r²SCAN+D4 run on In2Si2O7 (P21/m), +1.5% uniaxial strain along [100] finished: calculated bandgap energy = 3.00 eV
PBEsol+SOC run on CaFe2Si2 (I4/mmm) finished: electronic density of states near the Fermi level (within about 0.2 eV) = 0.856 states/eV per atom, largest atomic spin magnetic moment = 0.732 μ_B, highest atom-resolved orbital moment mL in absolute value = 0.020 μ_B
revTPSS run on BaCuSeO6 (P312) finished: electronic density of states near the Fermi level (within about 0.2 eV) = 0.527 states/eV per atom
DFT-r2SCAN run on Al6C3N2 (R-3m), +1% uniaxial strain along [1-100], other dimensions held finished: elastic strain energy = 1.051 meV atom⁻¹, uniaxial stress (+ tensile, − compressive) = 3.259 GPa